First-principles data

Formula  Space group  System  Theory  Remark  Result
bare Ru(0001)  -  reaction C2H5O* → C2H5* + O* at a full inhibitor layer of ethanol (bound by EtOH → C2H5O* + ½ H2; 5.7 per nm²), 1.57 nm² cell  RPBE//r2SCAN+rVV10  r2SCAN+rVV10 missed its lab check on layers' densities and losses; the reference surface relaxed to a lower form  activation energy 1.64 eV
pristine molybdenum (110) substrate  -  Si atom (bonded to O and 3 C) of intact adsorbed SiMe3(OMe), surface coverage 0.89 nm⁻²  r2SCAN on r2SCAN+rVV10 geometries  -  ground-state QTAIM charge of Si 2.88 e
single Ta atom on free-standing ML 1T-PtS₂ with a top-bottom S vacancy pair at the shortest possible separation  -  as adsorbed  r2SCAN+rVV10  this method missed its lab check  normal distance to the central plane of the 2D layer 1.25 Å
reaction C2* → 2 C* on Ni-terminated δ-Ni2Si(100) (axes b < a < c)  -  -  rev-vdW-DF2  not checked against measurements  reaction energy E_rxn, non-interacting separate adsorbates 1.12 eV
HfZrO4  Pc  vacancy of O next to a vacancy of O, polar orthorhombic phase, Hf and Zr in alternate (001) planes, charge -1, spin 1/2, on the O site with 2 Hf and 2 Zr at a mean 2.19 Å and the O site with 2 Hf and 2 Zr at a mean 2.19 Å, about C1 symmetry, nucleus: Zr with 5 O at 2.12 to 2.28 Å, with the most spin  DD-PBE0 on HSE06 geometries  hardly checked against measurements for such a metal; this charge is never the stable one; much of the isotropic part may be the PAW potential's error; the isotropic part is numerically unsure by about 3 MHz; the orbital term is left out, and may be large; the isotropic part lacks core polarization  isotropic hyperfine parameter a for zirconium-91 45.1 MHz
gaseous PtMe2(cod)  -  name: (1,5-cyclooctadiene)dimethylplatinum  PBE0-D3(BJ)//ωB97X-D3(BJ)  not checked against measurements; more diffuse functions might bind the anion more; the ion is at best metastable  anion vertical electron detachment energy (VEDE) 0.16 eV
the reaction AlHI* → AlI* + H* on Al/Rh-terminated RhAl(110)  -  -  optB88-vdW//rev-vdW-DF2  this method puts whole depositions too far uphill; a bond is so stretched that an adsorbate may be little more than its pieces  reaction energy E_rxn, non-interacting separate adsorbates -0.14 eV
beta-Si₃N₄  -  Ti–P defect pair (Ti_Si–P_Si), charge +1, C1 symmetry, atom: the defect's P, with 4 N as neighbours  r2SCAN meta-GGA  -  on-site force constant along the stiffest axis (all other atoms fixed) 51.3 eV/Å²; on-site force constant along the intermediate principal axis (all other atoms fixed) 46.3 eV/Å²; on-site force constant along the softest direction (all other atoms fixed) 40.1 eV/Å²
wurtzite GaN with zirconium substituted on 12.5% of cation sites and a compensating cation-vacancy concentration of 4.17% of cation sites  -  cell relaxed to zero stress, single Ga₄₀Zr₆N₄₈ SQS, all units switched together via the layered hexagonal phase  GGA-PBEsol  not checked against measurements  transition-state energy for polarization switching, relative to the initial polar state 293.3 meV per formula unit; end-point energy difference of the switching path (final minus initial) at fixed dopant arrangement 2.3 meV per formula unit; spontaneous polarisation along c, taken as half the switched charge 120.3 μC/cm2
isolated system of one neutral rhodium atom and one neutral iridium atom  -  lowest state found, referenced to the free atoms  scalar-relativistic Hartree-Fock  not checked against measurements; lacks spin-orbit coupling, which matters here  interatomic potential at 1.8 Å 6.725 eV; interatomic potential at 2 Å 2.690 eV; interatomic potential at 2.2 Å 1.039 eV
purple plague (AuAl₂)  -  -  r2SCAN + Boltzmann transport  this method missed its lab check  electron mean free path λ at 295 K, from the ρλ product and the phonon-limited resistivity 17.2 nm; current-weighted electron MFP at 295 K 18.7 nm
CCHCHCHCO* → CHCHCHC* + CO* on Rh(111)  -  -  RPBE//rev-vdW-DF2  -  barrier height from the adsorbed reactant to the transition state 0.53 eV
Si  Fd-3m  recoiling Si atom, bonded to 4 Si, 144-atom cell at 0 K, kicked along [0.29 0 -1], 44° from pointing at a bonded neighbour, on a line that passes 1.4 Å from the Si atom 4.3 Å ahead  r2SCAN molecular dynamics  -  maximum PKA displacement at a recoil energy of 6.91 eV 1.51 Å; maximum PKA displacement at a recoil energy of 9.95 eV 2.34 Å; maximum PKA displacement at a recoil energy of 11.9 eV 2.64 Å; maximum PKA displacement at a recoil energy of 14.3 eV 2.89 Å; maximum PKA displacement at a recoil energy of 17.2 eV 3.16 Å; maximum PKA displacement at a recoil energy of 20.6 eV 3.44 Å
bare W(100)  -  one impact of a neutral 8 eV He atom, incident along the normal, on a line that passes 1.65 Å from W at the top and 1.80 Å from W at the top, slab at 0 K, at the moment of the greatest force on the projectile  PBEsol on r2SCAN geometries  not checked against measurements; one trajectory, not a mean  potential energy U, with U = 0 for the slab at rest and the projectile infinitely far away 7.09 eV
interfacial N in the Cu(111)/two-layer graphene coincidence supercell  -  0.66 nm² per solute atom, 12:13 coincidence of surface unit cells, 16.1° in-plane rotation, strain in graphene of -1.5% and -1.5%  RPBE+D4  the same calculation in r2SCAN missed its lab check; an idealized interface, with no sites tried inside the graphene  effect of solute on work of separation, per solute atom, Rice-Wang (positive = cohesion-enhancing, negative = embrittling), Cu-side fracture surface carrying the solute -0.22 eV
gaseous NbOF2⁺  -  singlet, cation of: difluorooxoniobium  ωB97X-D3(BJ)  -  Hirshfeld atomic charge of Nb 1.53 e; Hirshfeld atomic charge of O -0.22 e; Hirshfeld charge q(F) per atom -0.15 e